- ScHf2Fe9 (R-3m): DFT-r2SCAN ΔH_f -0.14 eV per atom
- Cs2AuI4 (P4/mmm): r2SCAN+rVV10 ΔH_f -1.02 eV per atom
- RbPd2Se3 (R-3m): r2SCAN+rVV10 ΔH_f -0.69 eV per atom
- Ca2InAl (P4/mmm): DFT-r2SCAN ΔH_f -0.39 eV per atom
- TaRh2 (I41/amd): DFT-r2SCAN ΔH_f -0.63 eV per atom
- CrMnFe (P3m1): DFT-r2SCAN ΔH_f 0.19 eV per atom
- Fe5Sn (P-3m1): DFT-r2SCAN ΔH_f 0.05 eV per atom
- Zn7Sb2O12 (C2/c): DFT-r2SCAN ΔH_f -1.61 eV per atom
- Bi4HgS7 (Cm): r2SCAN+rVV10 ΔH_f -0.40 eV per atom
- ReGa5 (Cmce): DFT-r2SCAN ΔH_f -0.12 eV per atom
- Cs2KMo3F12 (R-3m): r2SCAN+U ΔH_f -2.92 eV per atom
- KTl3U2Te6 (C2/m): r2SCAN+rVV10 ΔH_f -0.79 eV per atom
- Pr2Mo4O15 (P-1): DFT-r2SCAN ΔH_f -2.57 eV per atom
- Ti2Pd9Ag (P4/mmm): DFT-r2SCAN ΔH_f -0.48 eV per atom
- Ca2Ni4PtAs3 (P-4m2): DFT-r2SCAN ΔH_f -0.65 eV per atom
- NdRhSi3 (I4mm): DFT-r2SCAN ΔH_f -0.83 eV per atom
- KVAsI6 (P312): r2SCAN+U+rVV10 ΔH_f -0.68 eV per atom
- AuSb4Te7 (P-3m1): r2SCAN+rVV10 ΔH_f -0.10 eV per atom
- La5GaBi2 (Pbam): r2SCAN+rVV10 ΔH_f -0.86 eV per atom
- commensurate CDW 1T-TaSe2 (P-1): r2SCAN+rVV10 ΔH_f -0.93 eV per atom
- Mn2RhSe4 (C2/m): DFT-r2SCAN ΔH_f -0.68 eV per atom
- Zr4Si3Sb5 (P-4m2): DFT-r2SCAN ΔH_f -0.62 eV per atom
- HfZr5In2 (Pbam): DFT-r2SCAN ΔH_f -0.28 eV per atom
- Nb3Cu3C (Fd-3m): DFT-r2SCAN ΔH_f -0.22 eV per atom